compound; symmetry; case; method; result
hafnon (HfSiO4); -; vanadium substitutional on Hf; HSE; "closest vanadium–oxygen distance, charge state +1 1.96 Å; displacement of V from the lattice site in charge state +1 0.00 Å; closest vanadium–oxygen distance, charge state 0 2.05 Å; displacement of V from the lattice site in charge state 0 0.00 Å; closest vanadium–oxygen distance, charge state -1 2.01 Å; displacement of V from the lattice site in charge state -1 0.19 Å"
ferroelectric LiNbO3; R3c; vanadium substitutional on Nb; DD-RSH-CAM; "closest vanadium–oxygen distance, charge state 0 1.68 Å; displacement of V from the lattice site in charge state 0 0.09 Å; closest vanadium–oxygen distance, charge state -1 1.69 Å; displacement of V from the lattice site in charge state -1 0.07 Å; closest vanadium–oxygen distance, charge state -2 1.98 Å; displacement of V from the lattice site in charge state -2 0.08 Å"